- one K atom on free-standing monolayer 1T-HfS2 with one S vacancy in the upper face: RPBE on r2SCAN+rVV10 geometries (remark: not checked against measurements) barrier to pass through the sheet from where it lands (from above) 4.51 eV, barrier to pass through the sheet from where it lands (from below) 4.52 eV
- uncovered (111) face of copper, C atom (in CO; bonded to O, and to 3 Cu of the surface) of reacted tricarbonyl(1,3-cyclohexadiene)ruthenium (split into C8H8O2Ru (on Cu) and CO (on Cu)), 1.14 nm⁻² coverage: RPBE ΔSCF on r2SCAN+rVV10 geometries (remark: not checked against measurements; other products may be lower) core-level C 1s binding-energy shift (relative to C bonded to O and Ru in gaseous Ru(chd)(CO)3, after adding the adsorbate-free surface's work function) -2.57 eV
- 4H-SiC, silicon vacancy adjacent to carbon-site fluorine, lowest-energy configuration for each charge state: DD-r2SCAN (remark: not checked against measurements) relaxation volume (charge +1, Fermi level at the valence band top) 2.9 Å³, relaxation volume (charge +1, Fermi level at the conduction band bottom) 3.4 Å³, slope of the formation energy with tensile biaxial strain in the (001) plane (charge +1, Fermi level at the valence band top) -92 meV/%, slope of the formation energy with tensile strain under uniaxial stress along [100] (charge +1, Fermi level at the valence band top, minimum over orientations) -56 meV/%, slope of the formation energy with tensile strain under uniaxial stress along [100] (charge +1, Fermi level at the valence band top, maximum over orientations) 2 meV/%
- beta-Si3N4 (No. 176), silicon-site carbon adjacent to silicon-site boron, charge 0, spin 1/2, about C1 symmetry, nucleus: C with 3 N at 1.34 to 1.44 Å, part of the defect, 2.57 Å from the atom with the most spin: HSE isotropic ¹³C hyperfine coupling a 0.23 MHz, axial ¹³C hyperfine coupling b (A∥ = a + 2b) 0.86 MHz, net spin on the atom (in its Voronoi cell) -0.001 electrons, net p spin on the atom (in its PAW sphere) 0.001 electrons
- Si dangling bond (backed by two Si and one Ge) with added H near the interface of HfO2/SiO2 on Si0.5Ge0.5(001) strained to Si, d = 0.6 Å from interface 4 into Si0.5Ge0.5, lower Si0.5Ge0.5(001)/SiO2 interface: HISS (remark: one site in one model; a lower structure may be missing; the same calculation in HSE06 missed its lab check) binding energy (positive if bound) relative to a free H atom (charge 0 before and after) 3.38 eV, binding energy (positive if bound) relative to a free H atom (Fermi level at the VBM of Si0.5Ge0.5) 3.38 eV, binding energy (positive if bound) relative to a free H atom (Fermi level at mid-gap of Si0.5Ge0.5) 3.38 eV, binding energy (positive if bound) relative to a free H atom (Fermi level at the CBM of Si0.5Ge0.5) 2.99 eV
- TiAl (No. 123), single Ti self-diffusion hop by the vacancy mechanism, hop length 2.81 Å, hop vector (1, 0, 0) in units of the lattice vectors a, b, c: r²SCAN (remark: not checked against measurements; not relaxed in its magnetic state) energy barrier 1.37 eV
- alpha-Al2O3 (No. 167), interstitial ruthenium atom, total magnetic moment 1 μB for q = -1 and 0 μB for q = -2: DD-r2SCAN + one-dimensional multiphonon theory with HSE06 coupling (remark: one charge is never the lowest (negative U); such values missed their lab check badly, and real capture can be far faster) direct multiphonon capture cross-section at 300 K (electron capture at charge -1) 6.6e-17 cm²
- CuAu-I Ga0.5Al0.5As, gallium-site rhodium, alloy with ordered site occupancies: r2SCAN with HSE06 band edges zero phonon line (hole capture at charge -1) 0.93 eV, relaxation energy (hole capture at charge -1) 0.12 eV, mean phonon energy (hole capture at charge -1) 28 meV, lower bound on the Huang Rhys factor (hole capture at charge -1) 4.1, classical barrier to nonradiative capture (hole capture at charge -1) 1.39 eV, emission width at 300 K (hole capture at charge -1) 0.19 eV
- a free-standing (-111) film of 5 cation layers cut from monoclinic (P21/c) ZrO2, with 1 NH3 taken up on each face per 44 Å² cell: r2SCAN+rVV10 (remark: not checked against measurements; sensitive to the arrangement of H; the k-mesh can miss a band edge) ionisation energy (mean of both faces) 5.53 eV, electron affinity (mean of both faces) 1.43 eV, theoretical band gap (counting any surface states) 4.1 eV
- SiMe3(NMe2) adsorbed on hydroxylated anatase TiO2(001), with 4.7 terminal OH per nm², coverage 0.78 per nm², reacted: SiC5H16N (with H from the surface, unbound): rev-vdW-DF2//r2SCAN+rVV10 (remark: not checked against measurements; the real surface's reconstruction is left out; other products may be lower) reactive adsorption energy from the gas (negative if exothermic) -1.27 eV
- dried amorphous SiO2, with strained, exposed Si and 1.4 free OH per nm², reaction MoCl5 → MoCl4* + Cl* (opening one of the surface's Si-O bonds), 1.45 nm² cell, gas at 10 Pa: transition-state theory on r2SCAN+rVV10 (remark: this method missed its lab check on sticking probabilities; an upper limit; no saddle was found; one patch of a glass that a learned potential made; the slab has a lower form) log10 of the reaction probability per collision (250 °C) 0.0
- Langmuir–Hinshelwood step TaH* + H* → Ta* + H2* on Si-terminated TaSi2(10-12): harmonic transition-state theory on r2SCAN+rVV10//rev-vdW-DF2 (remark: the same calculation in rev-vdW-DF2 missed its lab check on barriers; the surface itself rearranges) log10 of the forward rate constant in s⁻¹ (200 °C, per site at unit coverages) -0.6, log10 of the forward rate constant in s⁻¹ (300 °C, per site at unit coverages) 1.8, log10 of the forward rate constant in s⁻¹ (400 °C, per site at unit coverages) 3.5
- bimolecular surface reaction of Al(CH3)3Cl and Rh(PF3)2 adsorbates to Rh(CH3)(PF3)2 and Al(CH3)2Cl adsorbates on the (111) face of rhodium: r2SCAN+rVV10//rev-vdW-DF2 (remark: this method puts whole depositions too far uphill; a pose with a barely broken bond is lower; the slab's lower magnetic state isn't used) reaction energy (each species adsorbed separately) -1.54 eV
- Yb-substituted wurtzite GaN (8.33% cation-site substitution), cell and ions relaxed to zero stress, single Ga44Yb4N48 SQS cell: HSE (remark: the same calculation in r2SCAN+rVV10 missed its lab check) optical permittivity perpendicular to c 5.21, optical permittivity along c 5.34
- InGaZnO4 (No. 10), interstitial hydrogen atom adjacent to zinc-site magnesium, row-ordered Ga/Zn, charge state +1: r²SCAN (remark: such values missed their lab check) initial-state O 1s binding-energy shift from the perfect crystal (one atom 1.1 Å from the defect's centre) 1.63 eV, initial-state O 1s binding-energy shift from the perfect crystal (one atom 1.8 Å from the defect's centre) 0.11 eV, initial-state O 1s binding-energy shift from the perfect crystal (one atom 2.6 Å from the defect's centre) 0.07 eV, initial-state O 1s binding-energy shift from the perfect crystal (one atom 2.7 Å from the defect's centre) 0.08 eV, initial-state O 1s binding-energy shift from the perfect crystal (one atom 2.8 Å from the defect's centre) 0.68 eV, initial-state O 1s binding-energy shift from the perfect crystal (one atom 2.9 Å from the defect's centre) 0.34 eV
- the reaction Me-amd* → CH3CNCH3* + CH3N* on Si-terminated MnP-type RhSi(011) (axes b < a < c), Me-amd: N,N'-dimethylacetamidinate: optB88-vdW//rev-vdW-DF2 (remark: not checked against measurements) reaction energy (each species adsorbed separately) 0.97 eV
- initially bare InP(110), after adsorbing 6.1 HF per nm², 1.47 nm² cell: r2SCAN+rVV10 mean Bader charge before the modification (surface P bonded to 1 H of the added atoms) -0.83 e, mean Bader charge after the modification (surface P bonded to 1 H of the added atoms) -0.13 e, mean length of the intact back bonds to In before the modification (surface P bonded to 1 H of the added atoms) 2.528 Å, mean length of the intact back bonds to In after the modification (surface P bonded to 1 H of the added atoms) 2.577 Å
- Ni(cyclo[CCHCHCHCH])Cp adsorbed on Ni/Si-terminated NiSi(111): r2SCAN+rVV10//rev-vdW-DF2 (remark: the same calculation in rev-vdW-DF2 missed its lab check) formation energy (against Ni(s), CH4(g) and H2(g)) 11.07 eV
- Ca/Nb co-substituted Pca2₁ HfO2 (Ca on 3.12% of cation sites, Nb on 6.25% of cation sites), cell and ions relaxed to zero stress, single Hf29Nb2CaO64 SQS cell: GGA-PBEsol (remark: not checked against measurements) mean optical permittivity 5.24
- gaseous dicarbonyl(cyclopentadienyl)cobalt (CoCp(CO)2), C atom (bonded to O and Co; one of 2 alike), isolated, in vacuum: r2SCAN+rVV10 bond length C-O 1.15 Å, bond length C-Co 1.71 Å
- reaction [NiCl2]2(g) + 8 SiHCl3(g) → Ni2Si(s) + 7 SiCl4(g) + 4 H2(g): ωB97M-V with measured sublimation enthalpies and rev-vdW-DF2's formation energy of the solid (remark: this method missed its lab check) reaction enthalpy at 298 K -5.84 eV
- LaF3(0001), reaction La(NMe2)2* + F* + Ga(NMe2)3(g) → La(NMe2)3* + GaF(NMe2)2(g) at a top La atom (originally bonded to 9 F), 1.33 nm² cell: rev-vdW-DF2//r2SCAN+rVV10 (remark: not checked against measurements; a state may be metastable) reaction energy of the ligand's uptake 1.46 eV
- the gas-phase reaction PtMe2(cod) → PtMe(cod) + Me, cod: 1,5-cyclooctadiene: PBE0-D3(BJ) (remark: not checked against measurements) bond dissociation enthalpy at 298 K 292.3 kJ/mol, reaction entropy at 298 K and 1 bar 178 J/(mol K)
- gaseous GaCl(NEtMe), name: chloro(ethylmethylamido)gallium: ωB97M-V//ωB97X-D3(BJ) (remark: the ion is at best metastable) change in the cation's energy on relaxing from the neutral's geometry -1.36 eV